formula & space group & method & bulk elastic modulus [GPa] \\
\hline
NbAl$_3$O$_6$ & P6$_3$/mmc, no. 194 & r2SCAN+rVV10 & 245 \\
AlS (aluminum monosulfide) & P2/m, no. 10 & DFT-r2SCAN & 32 \\